DFT results

Si_Hf defect near the interface between amorphous HfO2 and the amorphous SiO2 beneath it, interface 2, depth 0.3 Å into a-HfO2, 7 oxygen neighbors | TASK (remark: one site in one model; the glass itself may hold the carrier; involves a charge at which the stack's own anions bond to each other; not converged with the cell's size; the same calculation in HSE06 missed its lab check) | trap energy E_T − E_V for the +2/0 transition, with respect to the a-HfO2 valence band 0.24 eV